DFT results

A Ga atom (bonded to 4 O; 3.87 Å from the defect) at an O vacancy holding one H (charge -1; as H on metal; the missing O was bonded to 1 In, 1 Ga and 2 Zn; nearest metals Ga at 1.9 Å, In at 2.2 Å, Zn at 2.2 Å, Zn at 2.7 Å and Zn at 3.6 Å) in a-InGaZnO4 (cooling rate 270 K/ps) was studied in LAK on r2SCAN geometries (remark: such values missed their lab check; a learned potential made the glass; it may ionize in a larger cell; metals trap two of the electrons, and in HSE06 such forms are almost never as stable as charge +1), where its ⁷¹Ga quadrupolar coupling constant C_Q equals 19.9 MHz.